Computed values

Task: estimate the r2SCAN result for CuGa5O8 (F-43m) (remark: may be too low, without LO-TO splitting).
Answer: highest phonon frequency 698 cm-1

Q: What does r2SCAN+U give for F4LiMn (P21/c)?
A: The rms displacement along one axis at 0 K (Li) is 0.094 Å, the rms displacement along one axis at 0 K (Mn) is 0.041 Å and the rms displacement along one axis at 0 K (F) is 0.064 Å.

Q: What does r2SCAN + SOC give for holes in LaPS (Pnma) (remark: The undoped crystal's own electrons and holes change the coefficient by 10 μV/K or more up to 10¹⁹ per cm³ at 600 K and up to 10²⁰ at 900 K, and the second set's often at heavier doping and lower temperature too. Those values, of which some even have their sign reversed, hang on the gap, and on giving electrons and holes the same relaxation time. r2SCAN usually makes a gap too narrow. HSE06 gives these bands a gap of 0.73 eV)?
A: The highest power factor over relaxation time (300 K) is 7.8 ×10¹⁰ W/(m K² s), the highest power factor over relaxation time (600 K) is 16 ×10¹⁰ W/(m K² s) and the highest power factor over relaxation time (900 K) is 22 ×10¹⁰ W/(m K² s).

Q: What does r2SCAN + SOC give for electrons in SrSnS2 (Cm) (remark: The undoped crystal's own electrons and holes change the coefficient by 10 μV/K or more up to 10¹⁸ per cm³ at 900 K, and the second set's often at heavier doping and lower temperature too. Those values hang on the gap, and on giving electrons and holes the same relaxation time. r2SCAN usually makes a gap too narrow. HSE06 gives these bands a gap of 0.82 eV)?
A: The Seebeck coefficient at 900 K (doping 1e+18 per cm³) is -310 μV/K, the Seebeck coefficient at 900 K (doping 1e+19 per cm³) is -337 μV/K and the Seebeck coefficient at 900 K (doping 1e+20 per cm³) is -163 μV/K.